MoF6 adsorbed on hydroxyl-covered (1̄11) face of monoclinic-phase HfO₂ with 2.3 singly coordinated and 2.3 bridging OH species per nm² (1.31 nm² cell) was studied in transition-state theory on ωB97M-V//r2SCAN+rVV10 (remark: not checked against measurements; includes a rearrangement of the surface; the adsorbed molecule has a nearly broken bond; the reference surface relaxed to a lower form), where its Arrhenius activation energy of molecular desorption (250 °C) equals 2.52 eV, its log10 of the rate constant of molecular desorption in s⁻¹ (150 °C) equals -11.3, its log10 of the rate constant of molecular desorption in s⁻¹ (250 °C) equals -5.5, its log10 of the rate constant of molecular desorption in s⁻¹ (350 °C) equals -1.6 and its log10 of the rate constant of molecular desorption in s⁻¹ (450 °C) equals 1.2.

Within transition-state theory on r2SCAN+rVV10, the reaction RuCp2 → Ru(C5H5)* + C5H5* (RuCp2 = bis(cyclopentadienyl)ruthenium) on unpassivated a-Al₂O₃ slab without adsorbates (1.11 nm² cell, gas at 10 Pa) (remark: this method missed its lab check on sticking probabilities; a lower path may exist; includes a rearrangement of the surface; one patch of a glass that a learned potential made) is found to have a Arrhenius activation energy of the reaction from the adsorbed state (250 °C) of 2.57 eV, a log10 of the prefactor of the reaction from the adsorbed state in s⁻¹ (250 °C) of 14.0, a log10 of the rate constant of the reaction from the adsorbed state in s⁻¹ (250 °C) of -10.8 and a log10 of the forward rate per site in s⁻¹, ignoring the reverse reaction (250 °C) of -13.4.

H2 adsorbed on a full inhibitor layer of trichloro(propyl)silane (bound by Si(nPr)Cl3 → SiC3H7Cl2* + Cl*; 1.7 per nm²) on bare TiN(100) (1.78 nm² cell, gas at 10 Pa) was studied in transition-state theory on optB88-vdW//r2SCAN+rVV10 (remark: r2SCAN+rVV10 missed its lab check on layers' densities and losses), where its log10 of the equilibrium fractional coverage by the intact molecule, ignoring reactions (250 °C) equals -7.7.

The reaction Mo(NtBu)2(NMe2)* + H2 → MoH(NtBu)2* + HNMe2 on hydroxylated monoclinic ZrO2(-111), with 4.5 bridging OH per nm², carrying the product of O-H* + Mo(NtBu)2(NMe2)2 → O-Mo(NtBu)2(NMe2)* + HNMe2 (1.33 nm² cell) was studied in r2SCAN+rVV10, where its H-N distance at the transition state (a bond that the reaction forms) equals 1.44 Å, its Mo-H distance at the transition state (a bond that the reaction forms) equals 1.88 Å, its H-H distance at the transition state (a bond that the reaction breaks) equals 0.92 Å, its Zr-N distance at the transition state (a bond that the reaction breaks) equals 2.46 Å, its Mo-N distance at the transition state (a bond that the reaction breaks) equals 2.57 Å and its lower bound on the transition state's imaginary frequency equals 761 cm-1.

Within rev-vdW-DF2//r2SCAN+rVV10, the reaction O-H* + Mo(cht)(CO)3 → O-Mo(CO)3(cht·H)* (Mo(cht)(CO)3 = tricarbonyl(cycloheptatriene)molybdenum) on model native oxide of W: a-WO₃, 4.1 OH nm⁻² (1.46 nm² cell) (remark: r2SCAN+rVV10 missed its lab check on barriers; a lower path may exist; one patch of a glass that a learned potential made) is found to have an activation barrier (from the adsorbed state) of 0.96 eV and a transition-state energy (relative to the separated reactants) of 0.16 eV.

Methoxo(methyl)bis(methylcyclopentadienyl)hafnium adsorbed on alpha-cristobalite SiO₂(101) with 4.9 surface NH₂ sites/nm² (1.63 nm² cell) was studied in HSE06-D3(BJ)//r2SCAN+rVV10 (remark: not checked against measurements; the slab has a lower form; the surface is metastable, as it has a lower form), where its molecular adsorption energy (negative if bound) equals -1.04 eV.

Within transition-state theory on r2SCAN+rVV10, RuO4 adsorbed on a full inhibitor layer of 1-octanethiol (bound by OctSH → C8H17S* + ½ H2; 5.7 per nm²) on clean ruthenium (0001) surface (1.57 nm² cell, gas at 10 Pa) (remark: not checked against measurements; it binds more strongly between the inhibitors; the adsorbed precursor is ionized, so this holds only at about one per cell; with estimated vibrations) is found to have a log10 of the equilibrium fractional coverage by the intact molecule, ignoring reactions (250 °C) of -4.7.

Within transition-state theory on rev-vdW-DF2//r2SCAN+rVV10, bis(ethylcyclopentadienyl)ruthenium adsorbed on a full inhibitor layer of aniline (bound by aniline → C6H6N* + ½ H2; 2.4 per nm²), less one molecule per cell, on clean tantalum (110) surface (1.23 nm² cell, gas at 10 Pa) (remark: not checked against measurements; with estimated vibrations) is found to have a log10 of the equilibrium fractional coverage by the intact molecule, ignoring reactions (250 °C) of 0.0.

The reaction Si-H* + Hf(OtBu)4 → Si-OtBu* + HfH(OtBu)3 (Hf(OtBu)4 = tetrakis(tert-butoxo)hafnium) on 4H-SiC(0001), with one H on each top Si atom (1.56 nm² cell, gas at 10 Pa) was studied in transition-state theory on HSE06-D3(BJ)//r2SCAN+rVV10 (remark: r2SCAN+rVV10 missed its lab check on sticking probabilities; a lower path may exist; on the hexagonally stacked one of this polytype's two terraces; with estimated vibrations), where its log10 of the net rate per site in s⁻¹, ignoring competing reactions (150 °C) equals -30.9, its log10 of the net rate per site in s⁻¹, ignoring competing reactions (250 °C) equals -26.2, its log10 of the net rate per site in s⁻¹, ignoring competing reactions (350 °C) equals -23.0 and its log10 of the net rate per site in s⁻¹, ignoring competing reactions (450 °C) equals -20.7.

Bis(cyclopentadienyl)ruthenium adsorbed on hydrogen-passivated Si₀.₅Ge₀.₅(100)-(2×1) surface with a single H on every dimer atom (1.22 nm² cell) was studied in transition-state theory on HSE06-D3(BJ)//r2SCAN+rVV10 (remark: not checked against measurements; one random arrangement of the alloy), where its Arrhenius activation energy of molecular desorption (250 °C) equals 0.60 eV, its log10 of the rate constant of molecular desorption in s⁻¹ (150 °C) equals 9.1, its log10 of the rate constant of molecular desorption in s⁻¹ (250 °C) equals 10.5, its log10 of the rate constant of molecular desorption in s⁻¹ (350 °C) equals 11.4 and its log10 of the rate constant of molecular desorption in s⁻¹ (450 °C) equals 12.0.

The reaction O-H* + Si(nPr)(OMe)3 → O-Si(nPr)(OMe)2* + MeOH (Si(nPr)(OMe)3 = trimethoxy(propyl)silane) on amorphous TiO₂ film surface with an areal OH density of 4.1/nm² (1.46 nm² cell, gas at 10 Pa) was studied in transition-state theory on rev-vdW-DF2//r2SCAN+rVV10 (remark: this method missed its lab check on sticking probabilities; one patch of a glass that a learned potential made; the saddle covers only part of the step; the saddle may be that of another motion), where its log10 of the rate constant of the reaction from the adsorbed state in s⁻¹ (250 °C) equals 6.2 and its log10 of the reaction probability per collision (250 °C) equals -4.0.

Within r2SCAN+rVV10, the reaction Ru(EtCp)2 → C14H17Ru* + H* (by C-H scission; Ru(EtCp)2 = bis(ethylcyclopentadienyl)ruthenium) at a full inhibitor layer of isopropanol (bound by iPrOH → C3H7O* + ½ H2; 3.4 per nm²), less one molecule per cell, on clean copper (111) surface (1.48 nm² cell) (remark: not checked against measurements; the inhibitors move aside, over an unknown barrier) is found to have a transition-state energy (relative to the separated reactants) of 0.36 eV, an activation barrier (from the adsorbed state) of 1.39 eV, a shift of the transition-state energy by the inhibitor (inhibited less uninhibited surface, each at its best site) of 0.40 eV and a reaction energy (from the separated reactants to the adsorbed products) of -0.38 eV.

Within transition-state theory on optB88-vdW//r2SCAN+rVV10, the reaction [C4H9S]* + Hf(OtBu)4 → OtBu* + [C4H9S]Hf(OtBu)3 (Hf(OtBu)4 = tetrakis(tert-butoxo)hafnium) at a full inhibitor layer of butanethiol (bound by BuSH → C4H9S* + ½ H2; 6.1 per nm²) on clean tungsten (110) surface (1.48 nm² cell, gas at 10 Pa) (remark: not checked against measurements; a surface atom is drawn up, over an unknown barrier; an inhibitor lifts off the surface, over an unknown barrier; from a constrained structure, not a true saddle; with estimated vibrations) is found to have a log10 of the rate constant of the reaction from the adsorbed state in s⁻¹ (250 °C) of -74.6.

Tetrakis(dimethylamido)hafnium adsorbed on hydroxylated rutile SnO2(110), with 4.7 terminal OH and 4.7 bridging OH per nm² (1.29 nm² cell) was studied in transition-state theory on optB88-vdW//r2SCAN+rVV10 (remark: not checked against measurements; a lower, reacted state exists; an electron probably moves on adsorption; sensitive to the slab's thickness), where its Arrhenius activation energy of molecular desorption (250 °C) equals 1.56 eV, its log10 of the rate constant of molecular desorption in s⁻¹ (150 °C) equals 2.2, its log10 of the rate constant of molecular desorption in s⁻¹ (250 °C) equals 5.8, its log10 of the rate constant of molecular desorption in s⁻¹ (350 °C) equals 8.2 and its log10 of the rate constant of molecular desorption in s⁻¹ (450 °C) equals 9.9.

Within transition-state theory on rev-vdW-DF2//r2SCAN+rVV10, the reaction Hf(NMe2)4 → Hf(NMe2)3* + NMe2* (Hf(NMe2)4 = tetrakis(dimethylamido)hafnium) at a full inhibitor layer of aniline (bound by aniline + OH* → C6H6N* + H2O; 4.9 per nm²) on hydroxylated wurtzite ZnO(0001) (5.6 bridging OH/nm²) (1.44 nm² cell, gas at 10 Pa) (remark: not checked against measurements; from a constrained structure, not a true saddle; the polar slab has an unscreened field; with estimated vibrations) is found to have a log10 of the rate constant of the reaction from the adsorbed state in s⁻¹ (250 °C) of -71.3.

HfCl4 adsorbed on a full inhibitor layer of aniline (bound by aniline + OH* → C6H6N* + H2O; 3.3 per nm²) on hydroxylated hexagonal La2O3(0001), with 10.0 OH per nm² (1.20 nm² cell, gas at 10 Pa) was studied in transition-state theory on ωB97M-V//r2SCAN+rVV10 (remark: not checked against measurements; the slab has a lower form; the surface has many forms, and lower ones may exist; with estimated vibrations), where its log10 of the equilibrium fractional coverage by the intact molecule, ignoring reactions (250 °C) equals -6.4.

Within RPBE//r2SCAN+rVV10, the reaction C5H14NSi* → CH2* + C4H12NSi* at a full inhibitor layer of (dimethylamino)trimethylsilane (bound by SiMe3(NMe2) → SiC5H14N* + ½ H2; 0.9 per nm²) on bare NiSi(010), in the setting Pnma, whose b is the shortest axis (1.13 nm² cell) (remark: r2SCAN+rVV10 missed its lab check on layers' densities and losses; the slab has a lower form) is found to have an activation barrier of 2.15 eV.

MoCl5 adsorbed on a full inhibitor layer of bis(dimethylamino)dimethylsilane (bound by SiMe2(NMe2)2 + H* → SiC4H12N* + C2H7N; 2.0 per nm²) on β-Si₃N₄(0001) surface with OH and NH densities of 6.0 and 6.0 nm⁻², respectively (1.50 nm² cell) was studied in transition-state theory on rev-vdW-DF2//r2SCAN+rVV10 (remark: not checked against measurements; the slab has a lower form; with estimated vibrations), where its Arrhenius activation energy of molecular desorption (400 °C) equals 0.46 eV, its log10 of the rate constant of molecular desorption in s⁻¹ (250 °C) equals 12.1 and its log10 of the rate constant of molecular desorption in s⁻¹ (400 °C) equals 13.1.

Within transition-state theory on r2SCAN+rVV10, the reaction Mo(CO)6 → Mo(CO)5* + CO on θ-TaN(0001), with a full layer of NH in the places of the next N (0.89 nm² cell, gas at 10 Pa) (remark: this method missed its lab check on sticking probabilities; a product has no bond to the surface, and might desorb; a structure isn't fully relaxed) is found to have a log10 of the reverse rate constant in s⁻¹ (250 °C) of 7.9.